First-principles data

Cu2HgIn2Se3S2 in Cm was studied in SCAN (remark: doubtful: it includes the strain energy of another functional's geometry), where its ΔH_mix relative to Cu2HgIn2S5 (Cm) and Cu2HgIn2Se5 (Cm) equals 0.422 meV atom⁻¹.